Q: What does optB88-vdW give for Mg2RuCu (P4/mmm)?
A: The N(E) within ~0.2 eV of E_F is 0.443 states/eV per atom and the average Fermi velocity is 4.614 10⁵ m/s.

Task: estimate the rSCAN result for GeSiC₃ (No. 160).
Answer: N(E) within ~0.2 eV of E_F 0.117 states/eV per atom

Task: estimate the vdW-DF-cx result for Pd₃NiCu₂ (No. 123).
Answer: N(E) within ~0.2 eV of E_F 0.869 states/eV per atom, spin polarization around the Fermi energy -59.88 % and maximum local spin moment 0.856 μ_B

Q: What does DFT-r2SCAN give for CdMoN₂ (No. 186) (-1.5% [0001] uniaxial strain, lateral dimensions fixed)?
A: The N(E) within ~0.2 eV of E_F is 0.126 states/eV per atom, the E_strain is 3.811 meV per atom and the uniaxial tensile stress (negative in compression) is -6.934 GPa.

Task: estimate the DFT-PBEsol result for PtAu8 (I4/mmm).
Answer: N(E) within ~0.2 eV of E_F 0.303 states/eV per atom, G_H 28.77 GPa, aggregate Young's modulus Y (VRH) 82.07 GPa, elastic tensor component C11 228.3 GPa, elastic tensor component C12 152.3 GPa and elastic tensor component C13 175.4 GPa

Task: estimate the WC result for ordered TiSi₀.₅Ge₀.₅ (No. 12) (biaxial ε_∥ = -0.5%, (100) plane).
Answer: N(E) within ~0.2 eV of E_F 0.561 states/eV per atom

Task: estimate the DFT (LDA) result for GaSb (gallium antimonide) (No. 10).
Answer: N(E) within ~0.2 eV of E_F 0.458 states/eV per atom and average Fermi velocity 10.33 10⁵ m/s

Q: What does rVV10 give for La₃Se₄ (No. 166)?
A: The N(E) within ~0.2 eV of E_F is 0.365 states/eV per atom, the G_H is 12.83 GPa, the aggregate Young's modulus Y (VRH) is 34.29 GPa, the elastic tensor component C11 is 72.59 GPa, the elastic tensor component C12 is 26.38 GPa and the elastic tensor component C13 is 22.25 GPa.

Q: What does DFT-HSE06 give for Ni₂Cu₂Al₃ (No. 107) (biaxial ε_∥ = +2.4%, (001) plane)?
A: The N(E) within ~0.2 eV of E_F is 0.248 states/eV per atom, the E_strain is 4.730 meV per atom and the ⟨σ_∥⟩ (tension positive) is 2.535 GPa.

Q: What does vdW-DF2 give for CuAg₂In₂ (No. 164)?
A: The N(E) within ~0.2 eV of E_F is 0.245 states/eV per atom.

Q: What does DFT-PBEsol give for LuNi₂ (No. 227) (in the ScNi₂ lattice)?
A: The N(E) within ~0.2 eV of E_F is 0.538 states/eV per atom and the maximum local spin moment is 0.000 μ_B.

Q: What does vdW-DF-cx give for V6O (P-31m) (on the lattice of Fe6O)?
A: The N(E) within ~0.2 eV of E_F is 1.269 states/eV per atom.